First-principles data

| Crystal | Space group | Functional | Lowest optical phonon at the zone centre (negative if imaginary) [cm⁻¹] |
|---|---|---|---|
| Ge₂Nb₂O₇ | C2/m, #12 | MACE-MPA-0 (machine-learned potential) | -129.8 |